Computed values

| Formula | Space group | Functional | Mean Mo–neighbor distance (3 nearest neighbors) [Å] |
|---|---|---|---|
| Ta<sub>2</sub>Mo<sub>2</sub>CN | P2/m, monoclinic | DFT-r2SCAN | 2.156 |